Calculated properties

H-passivated Si(100)-2×1 surface (one H per dimer atom) relative to amorphous SiO2 with 4.1 OH groups per nm², initial uptake of dimethylbis(methylcyclopentadienyl)hafnium with no inhibitor, precursor pressure at the surface 10 Pa by transition-state theory on HSE06-D3(BJ)//r2SCAN+rVV10 (no better than guessing on published processes) (remark: r2SCAN+rVV10 missed its lab check on sticking probabilities; first steps on ideal surfaces, not a film's selectivity; one patch of a glass that a learned potential made; the slab has a lower form; this approach missed its lab check on selectivity) → common logarithm of the H-terminated Si to SiO2 uptake-rate ratio at T = 150 °C -9.4, common logarithm of the H-terminated Si to SiO2 uptake-rate ratio at T = 250 °C -7.8, common logarithm of the H-terminated Si to SiO2 uptake-rate ratio at T = 350 °C -6.5